{"formula": "TlGeTe2", "sg": "P2_1/c, #14", "xc": "r2SCAN+rVV10, from the elastic constants", "longitudinal sound velocity vl (polycrystalline average) [km s⁻¹]": 2.18, "polycrystalline transverse sound velocity [km s⁻¹]": 1.16, "Debye temperature θD calculated from elastic constants [K]": 116}
{"formula": "BaAu2Bi2(103) slab", "sg": "I4/mmm, #139", "xc": "r2SCAN+rVV10", "γ_surf [J/m2]": 0.71}
{"formula": "WRe6Ru", "sg": "P-6m2, #187", "xc": "DFT-r2SCAN", "cell volume per atom [Å^3/atom]": 14.7}
{"formula": "TbCoC2", "sg": "Amm2", "xc": "DFT-r2SCAN", "electrical resistivity of a square nanowire 8 nm wide at 300 K (r2SCAN) [μΩ cm]": 73.3}
{"formula": "(NO)(CO2)(BF4)", "sg": "P21/m", "xc": "r2SCAN+rVV10", "cell volume per atom [Å^3/atom]": 11.9}
{"formula": "CuBeAlO3", "sg": "R3m, #160", "xc": "DFT-r2SCAN", "incompressibility [GPa]": 199}
{"formula": "Fe4Co4GaAl4Si3", "sg": "P-43m, #215", "xc": "DFT-r2SCAN", "incompressibility [GPa]": 230}
{"formula": "Ba3Al2ThO8", "sg": "P2_1, #4", "xc": "DFT-r2SCAN", "crystallographic density Dx [g/cm^3]": 6.32, "E_hull (compound itself excluded from the hull) [meV atom⁻¹]": 5, "cohesive energy per atom [eV per atom]": 6.36}
{"formula": "Ni11O12", "sg": "C2/m, #12", "xc": "r2SCAN+U", "crystallographic density Dx [g/cm^3]": 6.46, "E_hull (compound itself excluded from the hull) [meV atom⁻¹]": 28, "N(EF) [per eV per atom]": 0.10}
{"formula": "NaCaTi2W2Co4GeAs5", "sg": "Pm", "xc": "DFT-r2SCAN", "ΔEf [eV per atom]": -0.57}
{"formula": "Bi2O2Te", "sg": "C2/m, #12", "xc": "DFT-r2SCAN", "ΔEf [eV per atom]": -0.88}
{"formula": "LiRh3Ge6", "sg": "P-3m1, #164", "xc": "r2SCAN, from the optical spectrum", "free-carrier plasma frequency ωp [eV]": 5.56}
{"formula": "MgGa3ZrN5", "sg": "R3m, #160", "xc": "DD-RSH-CAM with spin-orbit coupling", "calculated VBM–CBM gap [eV]": 3.17}
{"formula": "CaLuHf2N4", "sg": "R-3m, #166", "xc": "DFT-r2SCAN", "crystallographic density Dx [g/cm^3]": 10.33, "E_hull (compound itself excluded from the hull) [meV atom⁻¹]": -14, "cohesive energy per atom [eV per atom]": 6.72, "N(EF) [per eV per atom]": 0.15}
{"formula": "AgScTe2", "sg": "R-3m", "xc": "r2SCAN+rVV10", "magnetization M [μB per atom]": 0.00}
{"formula": "LaThSbS", "sg": "R3m, #160", "case": "gap: HSE06, wavelength: 193, period: 100, width: 30, height: 150", "xc": "Meep, on r2SCAN", "extinction ratio of the wire grid at 193 nm [dB]": 25.9, "wire-grid polarizer transmittance at 193 nm [%]": 28}
{"formula": "Mg4Zr13O30", "sg": "P-1, #2", "xc": "DFT-r2SCAN", "calculated smallest direct band-gap energy Eg,dir [eV]": 4.48}
{"formula": "Sc3Hf6Ir6PdPt2Bi3Sb6", "sg": "Imm2", "xc": "r2SCAN with the gap of HSE06, with independent particles", "k_film(365 nm)": 2.49, "index of refraction of the film at 365 nm": 4.01}
{"formula": "CoNi2Si6", "sg": "Immm, #71", "xc": "DFT-r2SCAN", "cell volume per atom [Å^3/atom]": 12.7}
{"formula": "MgCo2O4", "sg": "Cmcm, #63", "xc": "DFT-r2SCAN", "ΔEf [eV per atom]": -1.71}
{"formula": "FeSeS", "sg": "Pmn2_1, #31", "xc": "r2SCAN+rVV10", "incompressibility [GPa]": 143}
{"formula": "AuAlSnTe4", "sg": "I-4, #82", "case": "temperature: 600, bands: hse06, carriers: holes, doping: 19", "xc": "r2SCAN's bands fitted to HSE06's (with spin-orbit coupling)", "bandgap of the input band structure (HSE06 with SOC) [eV]": 0.81}
{"formula": "Sc2Os3Si", "sg": "P63/mmc", "case": "(10-11) surface", "xc": "DFT-r2SCAN", "WF [eV]": 3.52}
{"formula": "La3Ga5O12(010) slab", "sg": "Pm, #6", "xc": "DFT-r2SCAN", "valence band maximum below the vacuum level [eV]": 5.38}